Calculated properties

[WC] Mg₅S₆Zn in C2/m (remark: doubtful): hole eff. mass (directional harmonic avg.) = 0.743 m₀
[TPSS] AsB₂GaSb₂ in Imm2: hole eff. mass (directional harmonic avg.) = 0.163 m₀
[PBEsol] Ca₂O₅Zn₃ in R3m: hole eff. mass (directional harmonic avg.) = 0.991 m₀
[PBE] Mg₅O₆Zn in P31m, +2.25% shear strain between [11-20] and [0001]: hole eff. mass (directional harmonic avg.) = 1.167 m₀, strain-induced change in total energy = 1.005 meV per atom, tangential stress = 1.171 GPa
[LDA] BrFNa in I4/mmm, at 1.5 GPa: hole eff. mass (directional harmonic avg.) = 0.947 m₀
[PBE] O₉SnSr₃Ti₂ in P4/mmm, -2.4% uniaxial strain along [001] (remark: doubtful): hole eff. mass (directional harmonic avg.) = 1.162 m₀
[PBEsol] Ga₂InN₃ in P3m1: hole eff. mass (directional harmonic avg.) = 0.333 m₀
[PBE] ordered Hf₀.₂₅Ti₀.₇₅O₂ in Immm, +3.6% biaxial strain in the (001) plane, other dimensions held: hole eff. mass (directional harmonic avg.) = 2.613 m₀, strain-induced change in total energy = 47.78 meV per atom, average in-plane normal stress (+ tensile, − compressive) = 17.78 GPa
[PBE] InGa2AlO6 in R3, +3% biaxial strain in the (0001) plane, other dimensions held (remark: doubtful): hole eff. mass (directional harmonic avg.) = 1.633 m₀
[PBE] Cd₄ClIP₆ in C2: hole eff. mass (directional harmonic avg.) = 0.519 m₀
[LDA] cubic calcium titanate in Pm3̄m (remark: doubtful): hole eff. mass (directional harmonic avg.) = 1.105 m₀
[LDA] Zr3Si3N8 in P-6 (remark: doubtful): hole eff. mass (directional harmonic avg.) = 1.446 m₀